First-principles data

Compound; Symmetry; System; Theory; Remark; Result
Ge1 Pt1 Rh1; F-43m; -; LDA; -; "electronic density of states near the Fermi level (within about 0.2 eV) 0.369 states/eV per atom; average Fermi velocity 7.912 10⁵ m/s"
F5 H2 K2 Mn1 O1; P2_1/m; -; mBEEF; not the ground state; largest atomic spin magnetic moment 3.736 μ_B
Co1 Ni1 Si3 Ta1; R3m; As dopant on a Si site (next to 3 Co and 1 Ni), 1/12 substitution; HSE; -; electronic density of states near the Fermi level (within about 0.4 eV) 0.267 states/eV per atom
RuNi4Ga5; P4/mmm; (110) surface, 6.2 Å film; HSE; -; calculated electronic band gap 0.00 eV
Al5 As2 Ga1 P4; P3m1; -; r²SCAN+D3(BJ)-ATM; -; "calculated width of the largest electronic gap close to EF 1.474 eV; calculated energy gap between occupied and unoccupied states 1.474 eV"
(010) wolframite-type scandium niobate surface; P2/c; t_film = 11.3 Å; GGA-PBEsol; -; conduction band minimum below the vacuum level 3.45 eV
YbBr2; Pnnm; (010) surface, 6.8 Å film; GGA-PBEsol; 4f levels left out; conduction band minimum below the vacuum level 2.80 eV
Hf6CN5; C2/m; -; r²SCAN; doubtful: it includes the strain energy of another functional's geometry; ΔHf -1.89 eV per atom
(010) Cu2 Ge1 S2 Se1 surface; Imm2; t_film = 5.6 Å; r²SCAN; -; "⟨dNN⟩ 2.229 Å; film thickness measured between the outermost atomic centers 3.899 Å; shortest interatomic distance 2.205 Å"
(100) Cu1 Ir2 Sc3 surface; Cmmm; t_film = 9.1 Å; HSE; doubtful: it includes the strain energy of another functional's geometry; surface energy γ 1.59 J m⁻²
Ca1 Fe1 O5 Ta1; C2/c; -; LDA; -; largest atomic spin magnetic moment 3.703 μ_B
AuAg3In; R3m; (11-20) surface, 10.4 Å film; LDA; -; work function Φ 4.36 eV